DFT results

diamond cubic Si [Fd-3m], Pt on Si's site next to interstitial F, charge 0, spin 1/2, about Cs symmetry, nucleus: Si with 4 Si at 2.34 to 2.37 Å, 4.02 Å from the atom with the most spin, mean of 2 alike
functional: HSE06
remark: sensitive to the k-mesh
spin density integrated over the atom's Voronoi cell: 0.021 electrons
N$_s$↑ − N$_s$↓ in the atom's PAW sphere: 0.002 electrons
p-projected spin magnetization within the atom's PAW sphere: 0.009 electrons